Crystal & Symmetry & Case & Theory & Result \\
\hline
Ga2AlN3 & P3m1 & +1% biaxial strain in the (0001) plane & DFT (PBE) & V/N 11.6 Å³ per atom \\
ordered Ga0.5Al0.5N & P3m1 & under biaxial strain of +2% in the (11-20) plane, other dimensions fixed & DFT (PBEsol) & average nearest-neighbor distance 1.935 angstrom; minimum first-shell distance around Ga 1.957 angstrom; largest Ga–ligand distance in the first coordination shell 1.994 angstrom \\